Simulation summary

Al6Ga12Rh (space group #2)
functional: r2SCAN
formation energy from the elements: -0.04 eV atom⁻¹